GGA-PBEsol predicts that Ir10NiAg [I4/mmm] has a longitudinal speed of sound in a polycrystal of 5.268 km/s, a transverse speed of sound in a polycrystal of 2.980 km/s and an elastic Debye temperature of 409.6 K. GGA-PBEsol gives orthorhombic As4 Ca2 Cs3 Rb1 Sr2 [Fmm2] a longitudinal speed of sound in a polycrystal of 2.935 km/s, a transverse speed of sound in a polycrystal of 1.569 km/s and an elastic Debye temperature of 156.0 K. optPBE-vdW gives tetragonal Au2 Cs1 H6 Rb1 [I-4m2] a longitudinal speed of sound in a polycrystal of 2.130 km/s, a transverse speed of sound in a polycrystal of 1.218 km/s and an elastic Debye temperature of 153.3 K. GGA-PBEsol predicts that orthorhombic Ba1 Br2 I2 Sr1 [Pmn21] has a longitudinal speed of sound in a polycrystal of 3.050 km/s, a transverse speed of sound in a polycrystal of 1.612 km/s and an elastic Debye temperature of 165.7 K. GGA-PBEsol predicts that La4Se3S3 [Pmc21] has a longitudinal speed of sound in a polycrystal of 4.452 km/s, a transverse speed of sound in a polycrystal of 2.393 km/s and an elastic Debye temperature of 269.9 K. MACE-MPA-0 (machine-learned potential) predicts that cubic Au1 Ba2 P1 [Fm-3m] has a longitudinal speed of sound in a polycrystal of 2.784 km/s, a transverse speed of sound in a polycrystal of 1.545 km/s and an elastic Debye temperature of 162.4 K. GGA-PBEsol predicts that monoclinic Ba1 Ca2 N8 Sr1 [P2] has a longitudinal speed of sound in a polycrystal of 5.143 km/s, a transverse speed of sound in a polycrystal of 2.786 km/s and an elastic Debye temperature of 380.5 K. GGA-PBEsol predicts that InGaAl2Sb4 [Pmm2] has a longitudinal speed of sound in a polycrystal of 4.173 km/s, a transverse speed of sound in a polycrystal of 2.338 km/s and an elastic Debye temperature of 248.6 K. GGA-PBEsol gives monoclinic Ge1 Pb1 Pt4 Sn2 Zr4 [Cm] a longitudinal speed of sound in a polycrystal of 4.606 km/s, a transverse speed of sound in a polycrystal of 2.432 km/s and an elastic Debye temperature of 293.7 K. HSE predicts that tetragonal La4 S2 Se1 Sn1 [I-4m2] has a longitudinal speed of sound in a polycrystal of 4.512 km/s, a transverse speed of sound in a polycrystal of 2.568 km/s and an elastic Debye temperature of 277.9 K. PET-OMat-S (machine-learned potential) gives cubic Fe2 In1 Mn1 [Fm-3m] (remark: not the ground state) a longitudinal speed of sound in a polycrystal of 5.395 km/s, a transverse speed of sound in a polycrystal of 2.355 km/s and an elastic Debye temperature of 339.6 K. GGA-PBEsol predicts that orthorhombic As1 Ca2 Cu2 Sb1 [Imma] has a longitudinal speed of sound in a polycrystal of 4.541 km/s, a transverse speed of sound in a polycrystal of 2.612 km/s and an elastic Debye temperature of 315.3 K. GGA-PBEsol gives orthorhombic Li1 Na2 [Cmcm] a longitudinal speed of sound in a polycrystal of 3.640 km/s, a transverse speed of sound in a polycrystal of 1.621 km/s and an elastic Debye temperature of 173.6 K. GGA-PBEsol predicts that ZrPtZn [Cmcm] has a longitudinal speed of sound in a polycrystal of 4.563 km/s, a transverse speed of sound in a polycrystal of 2.170 km/s and an elastic Debye temperature of 282.5 K. GGA-PBEsol gives triclinic Au1 Pd1 Pt2 Sr8 [P-1] a longitudinal speed of sound in a polycrystal of 2.358 km/s, a transverse speed of sound in a polycrystal of 1.214 km/s and an elastic Debye temperature of 120.1 K. SevenNet-0 (machine-learned potential) predicts that cubic Ba1 In3 Ru1 [Pm-3m] has a longitudinal speed of sound in a polycrystal of 3.635 km/s, a transverse speed of sound in a polycrystal of 1.521 km/s and an elastic Debye temperature of 166.8 K. GGA-PBEsol gives orthorhombic Fe5 Pt1 [Cmmm] a longitudinal speed of sound in a polycrystal of 5.492 km/s, a transverse speed of sound in a polycrystal of 2.889 km/s and an elastic Debye temperature of 419.4 K. GGA-PBEsol predicts that orthorhombic Ag8 In3 Sn1 [Imm2] has a longitudinal speed of sound in a polycrystal of 3.643 km/s, a transverse speed of sound in a polycrystal of 1.714 km/s and an elastic Debye temperature of 217.1 K. MACE-MPA-0 (machine-learned potential) predicts that cubic Co1 Ga1 Pd1 Ti1 [F-43m] (remark: doubtful: the cell is unstable against strain in DFT) has a longitudinal speed of sound in a polycrystal of 4.952 km/s, a transverse speed of sound in a polycrystal of 1.712 km/s and an elastic Debye temperature of 241.9 K. PET-OMat-S (machine-learned potential) gives cubic V3 W5 [Im-3m] a longitudinal speed of sound in a polycrystal of 4.966 km/s, a transverse speed of sound in a polycrystal of 2.360 km/s and an elastic Debye temperature of 319.9 K. SevenNet-0+D3(BJ) (machine-learned potential) predicts that AlNbO4 [F-43m] has a longitudinal speed of sound in a polycrystal of 7.309 km/s, a transverse speed of sound in a polycrystal of 2.851 km/s and an elastic Debye temperature of 332.3 K. r²SCAN gives monoclinic S1 Se1 Sr5 Te3 [Cm] a longitudinal speed of sound in a polycrystal of 4.014 km/s, a transverse speed of sound in a polycrystal of 2.373 km/s and an elastic Debye temperature of 241.2 K. GGA-PBEsol predicts that Pd6SnPb [Fm-3m] has a longitudinal speed of sound in a polycrystal of 4.486 km/s, a transverse speed of sound in a polycrystal of 2.210 km/s and an elastic Debye temperature of 292.7 K. GGA-PBEsol gives cubic Pt1 Ru3 [Pm-3m] a longitudinal speed of sound in a polycrystal of 6.392 km/s, a transverse speed of sound in a polycrystal of 3.733 km/s and an elastic Debye temperature of 515.1 K. GGA-PBEsol predicts that monoclinic Ba2 Li2 S4 Se1 Zr1 [C2/m] has a longitudinal speed of sound in a polycrystal of 4.311 km/s, a transverse speed of sound in a polycrystal of 2.464 km/s and an elastic Debye temperature of 284.6 K. LDA predicts that monoclinic Ag1 Cu2 Rb1 Se1 Te1 [Cm] has a longitudinal speed of sound in a polycrystal of 2.629 km/s, a transverse speed of sound in a polycrystal of 1.478 km/s and an elastic Debye temperature of 162.1 K. PET-OMAD-S (machine-learned potential) predicts that cubic perovskite BaNbO3 (at 15 GPa) has a longitudinal speed of sound in a polycrystal of 7.305 km/s, a transverse speed of sound in a polycrystal of 3.856 km/s and an elastic Debye temperature of 551.0 K. HSEsol predicts that monoclinic As1 Ca4 Li2 Na2 P2 Sb1 [Pm] has a longitudinal speed of sound in a polycrystal of 4.985 km/s, a transverse speed of sound in a polycrystal of 2.735 km/s and an elastic Debye temperature of 307.0 K. PET-OMAD-S+D3(BJ) (machine-learned potential) predicts that cubic Au1 Ca1 Li1 Zr1 [F-43m] has a longitudinal speed of sound in a polycrystal of 4.077 km/s, a transverse speed of sound in a polycrystal of 2.086 km/s and an elastic Debye temperature of 258.6 K. PET-OMat-S (machine-learned potential) gives cubic Ba1 Ni1 O6 Rh1 Sr1 [F-43m] a longitudinal speed of sound in a polycrystal of 5.745 km/s, a transverse speed of sound in a polycrystal of 3.160 km/s and an elastic Debye temperature of 446.6 K. SevenNet-0 (machine-learned potential) predicts that cubic Ba4 C3 F1 [Pm-3m] (remark: doubtful: the cell is unstable against strain in DFT) has a longitudinal speed of sound in a polycrystal of 3.820 km/s, a transverse speed of sound in a polycrystal of 1.933 km/s and an elastic Debye temperature of 217.9 K. MACE-MPA-0+D3(BJ) (machine-learned potential) predicts that cubic Ba2 Bi1 Ga1 O6 [Fm-3m] has a longitudinal speed of sound in a polycrystal of 5.230 km/s, a transverse speed of sound in a polycrystal of 2.886 km/s and an elastic Debye temperature of 394.3 K.